Na2ZnPd2O6 (C2/m) | r²SCAN shifted to the HSE06 gap | refractive index n for 589 nm light polarised normal to (001) 2.20 | refractive index for 589 nm light polarised parallel to the b-axis 2.62 | refractive index for 589 nm light polarised parallel to the a-axis 2.64
KLiMnN2 (C2/m) | DFT-r2SCAN | maximum local spin magnetic moment μ_spin within a sphere 2.07 μB
Ca2Ag7In12 (P-6) | DFT-r2SCAN | volume per atom 23.3 Å³ per atom
OsOBr2 (Immm), 189Os Mössbauer resonance | r²SCAN+rVV10 | Os IS (vs. 189Ir source) 0.77 mm/s
beta-BiI (C2/m) | r²SCAN+rVV10 shifted to the HSE06 gap | RI (589 nm, ⊥ bc plane) 3.64 | refractive index for 589 nm light polarised parallel to the b-axis 3.85 | c-axis refractive index at 589 nm 3.93
ZnBe2F6 (C2/c) | DFT-HSE06 | theoretical band gap E_g 8.53 eV
BaNb2N4 (Cc) | DFT-r2SCAN | bulk modulus of elasticity 28.1 GPa
V4ZnGaN2 (P-6m2) | DFT-r2SCAN | volume per atom 11.6 Å³ per atom
Ba3Ag3Al (C2/m) | DFT-r2SCAN | average Bader volume of Ba 33.2 Å³ | average Bader volume of Ag 37.5 Å³ | average Bader volume of Al 21.3 Å³
Hf6Fe5Cu (Immm) | DFT-r2SCAN | heat of formation -0.12 eV/atom
Ti6Al2Ge (P-62m) | DFT-r2SCAN | shortest Ti–Ge bond length 2.56 angstrom | shortest Ti–Al bond length 2.69 angstrom
CeCuPH (P-3m1) | DFT-r2SCAN | Ce 5d PDOS at E_F (states/eV/Ce atom) 0.051 | Ce 4f PDOS at E_F (states/eV/Ce atom) 1.03 | Cu 3d PDOS at E_F (states/eV/Cu atom) 0.026 | P 3p PDOS at E_F (states/eV/P atom) 0.024 | H 1s PDOS at E_F (states/eV/H atom) 0.003
Sr8Sb5I (I-4) | r²SCAN+rVV10 | rigidity modulus 21.6 GPa | Young's modulus 53.5 GPa | Poisson ratio 0.24 | ρ 4.79 g/cm^3 | bulk modulus of elasticity 33.7 GPa | universal anisotropic index 0.25
Y3SeS2 (P-3m1) | DFT-r2SCAN (remark: metallic, and in good metals electrons carry most of the heat) | electronic thermal conductivity from the Wiedemann–Franz law at 300 K 19 W m-1 K-1 | Pugh's ratio B/G 2.15 | longitudinal speed of sound 5.43 km/s | v_t 2.91 km/s | average sound velocity 3.25 km/s | Debye temp. 345 K | amorphous limit of the lattice thermal conductivity 0.80 W m-1 K-1
TaCo4Al3 (I4/mmm) | DFT-r2SCAN | volume per atom 12.2 Å³ per atom
WMo2Te2Se4 (P3m1) | r²SCAN+rVV10 | main component V_zz of the EFG tensor at W -19.3 ×10²¹ V/m² | EFG asymmetry parameter η at the W site 0.00